Calculated properties

According to r2SCAN meta-GGA, an O atom (neighbours Ga at 1.93 Å (which has 4 O), Ga at 1.96 Å (4 O), Zn at 2.14 Å (4 O), In at 2.41 Å (5 O); 3.15 Å from the defect) at an O vacancy holding two H (charge 0; as two H on metals; the missing O was bonded to 2 In and 2 Zn; nearest metals Zn at 2.1 Å, In at 2.2 Å, Zn at 2.6 Å, In at 3.2 Å and Ga at 3.4 Å) in InGaZnO4 in a low-density amorphous state at 5.24 g/cm³ (remark: such values missed their lab check; a learned potential made the glass; includes a lasting rearrangement of the glass) has a ¹⁷O quadrupolar coupling constant C_Q of -2.67 MHz and a ηQ of 0.66.
At the RPBE//r²SCAN+rVV10 level, the reaction SiMe3(OMe) → C4H11OSi* + H* (by C-H scission, on the surface's metal atoms; SiMe3(OMe) = methoxytrimethylsilane) on pristine (100) surface of TiN (simulation cell cross-section 1.16 nm²) (remark: r2SCAN+rVV10 missed its lab check on barriers) shows an activation barrier from the adsorbed state of 1.69 eV and a transition-state energy relative to the separated reactants of 2.13 eV.
At the r²SCAN with half a core hole level, an O atom (neighbours In at 2.03 Å (which has 5 O), In at 2.19 Å (6 O), In at 2.21 Å (6 O), In at 2.22 Å (5 O); 2.58 Å from the defect) at an O vacancy (charge +2; the missing O was bonded to 4 In; nearest metals In at 1.9 Å, In at 2.3 Å, In at 2.6 Å, In at 2.8 Å and In at 3.0 Å) in amorphous In2O3 (remark: such values missed their lab check; a learned potential made the glass) shows an O K-edge XANES onset shift (same atom, with defect minus without) of -0.19 eV and an O K-edge absorption centroid shift relative to the same atom without the defect of -0.40 eV.
According to RPBE//r²SCAN+rVV10, the reaction Cl* + H* → HCl(g) (recombinative desorption) at neighbouring atoms of two dimers in one row (Si-Cl and Si-H) on H-terminated Si(001)-(2×1) except at the reaction site (periodic surface cell, 2.36 nm²) (remark: not checked against measurements) has an E_rxn to fully separated products of 2.75 eV.
At the a collision-limit estimate on ωB97M(2)//PBE0-D3(BJ) with Lindemann falloff level, the gas-phase reaction Al(MeCp)(CH3)2 → Al(CH3)2 + MeCp (remark: not checked against measurements) shows an upper bound on the rate constant as log10(k/s⁻¹), 300 °C, 100 Pa N2 of -10.8.
According to ωB97M-V//r²SCAN+rVV10, the reaction Zn(NH2)2* → Zn vacancy + Zn(NH2)2(g) at a top Zn atom (originally bonded to 4 F and 1 O) on fluorinated wz-ZnO(10-10), 11.9 F nm⁻² (1.34 nm^2 surface supercell) (remark: not checked against measurements; the surface is metastable, as it has a lower form) has an energy required for desorption of the etch product of 3.41 eV.
According to GGA-PBEsol, copper cluster (n = 5) on a bare MgO(100) substrate (lowest-energy isomer identified, without surface reaction) (remark: the same calculation in r2SCAN+rVV10 missed its lab check) has a binding energy per atom relative to isolated adatoms (positive = bound) of 1.27 eV, a dissociation energy for loss of one atom as an isolated adatom of 1.70 eV, a formation energy per atom relative to the bulk metal of 1.58 eV, a per-atom atomization energy of the supported cluster, to free atoms and the bare surface of 2.50 eV and an energy cost of dividing into two surface-bound clusters with 3 and 2 atoms of 1.93 eV.
At the r2SCAN meta-GGA level, an O atom (bonded to 2 In and 1 Ga; 2.65 Å from the defect) at an O vacancy holding two H (charge 0; as two H on metals; the missing O was bonded to 3 In; nearest metals In at 2.0 Å, In at 2.4 Å, In at 2.5 Å, In at 2.6 Å and In at 3.1 Å) in amorphous multicomponent oxide with In, Ga and Zn cations in a mole ratio of 5:1:6 (remark: such values missed their lab check; a learned potential made the glass; includes a lasting rearrangement of the glass) shows a ¹⁷O quadrupolar coupling constant C_Q of 4.93 MHz and a ηQ of 0.26.